DFT results

According to rev-vdW-DF2, the surface reaction cyclo[C(CH<sub>2</sub>CH<sub>3</sub>)(SiH)CHCHCHCH](ads) → EtCp(ads) + SiH(ads) on CoSi<sub>2</sub>(110) with mixed Co/Si termination has a C-Si separation at the saddle point for the dissociating bond of 2.74 angstrom, a ν‡ (magnitude of the imaginary frequency, fixed slab) of 118 1/cm, a total net Bader charge of the adsorbed species in the TS geometry of -0.45 e and a zero-point energy contribution to the forward activation barrier of -0.06 eV.

At the rev-vdW-DF2 level, SiClCH3* dissociation into CH3* and SiCl* on the Si/Ti-terminated Ti5Si3(0001) surface (remark: the program warned about an electronic state) shows a C-Si separation at the saddle point for the dissociating bond of 3.62 angstrom, a ν‡ (magnitude of the imaginary frequency, fixed slab) of 11 1/cm, a total net Bader charge of the adsorbed species in the TS geometry of -1.13 e and a zero-point energy contribution to the forward activation barrier of -0.08 eV.

According to rev-vdW-DF2, the surface reaction SiHCH<sub>3</sub>_ads → CH<sub>3</sub>_ads + SiH_ads on Mo<sub>5</sub>Si<sub>3</sub>(110), Si termination has a C-Si separation at the saddle point for the dissociating bond of 2.28 angstrom, a ν‡ (magnitude of the imaginary frequency, fixed slab) of 197 1/cm, a total net Bader charge of the adsorbed species in the TS geometry of -0.18 e and a zero-point energy contribution to the forward activation barrier of -0.04 eV.

According to rev-vdW-DF2, the reaction SiH<sub>3</sub>CH<sub>3</sub>* → CH<sub>3</sub>* + SiH<sub>3</sub>* on the Co/Si termination of CoSi(100) precovered by CH<sub>2</sub>CHCH<sub>2</sub> at 3.4 per nm² (slab area 1.17 × 10⁻¹⁴ cm² per cell) (remark: the layer rearranges into a higher form than its reference, and a lower one may exist) has a C-Si separation at the saddle point for the dissociating bond of 2.98 angstrom, a ν‡ (magnitude of the imaginary frequency, fixed slab) of 290 1/cm, a total net Bader charge of the adsorbed species in the TS geometry of -0.30 e and a zero-point energy contribution to the forward activation barrier of -0.05 eV.

According to rev-vdW-DF2, the reaction SiH3CH3* → CH3* + SiH3* on Si-terminated IrSi(011) (axes b < a < c) precovered with 4.4 PF3 per nm² (1.57 nm² cell) has a C-Si separation at the saddle point for the dissociating bond of 2.39 angstrom, a ν‡ (magnitude of the imaginary frequency, fixed slab) of 235 1/cm, a total net Bader charge of the adsorbed species in the TS geometry of -0.08 e and a zero-point energy contribution to the forward activation barrier of -0.01 eV.